First-principles data

- Ta(CO)2 on the Al-terminated (110) surface of Al3Ta: rev-vdW-DF2 minimum Ta-Ta bond length between adsorbate and surface 2.61 Å, minimum adsorbate–surface Ta–Al distance 2.76 Å, intramolecular Ta–C bond length of the adsorbed species 2.10 Å, intramolecular C–O bond length of the adsorbed species 1.17 Å